DFT results

Q: What does DFT-r2SCAN give for Mo3V3Ta2 [Immm, #71]?
A: The states at the Fermi level is 0.92 per eV per atom.

Q: What does DFT-r2SCAN give for Ni2Ge3 [Pnma, #62]?
A: The states at the Fermi level is 0.21 per eV per atom.